Calculated properties

r2SCAN+rVV10 run on free-standing (110) slab of monoclinic (P21/c) Hf₀.₅Zr₀.₅O₂ with 8 cation layers, ordered in alternate Hf and Zr planes, surface peroxide formed by adding 1 O per face to a 38 Å² cell (remark: not checked against measurements) finished: mean QTAIM charge of the cations in cation plane 7 from the surface with the higher vacuum level = 2.66 e, mean QTAIM charge of the cations in cation plane 8 from the surface with the higher vacuum level = 2.61 e